compound	space group	functional	result
Li₂Ca₂MgSn₂Te₆	No. 160	HSE06	computed bandgap 1.3 eV
K₄MgS₃	No. 20	r2SCAN+rVV10	density 1.93 g/cm3; cohesive energy 3.05 eV/atom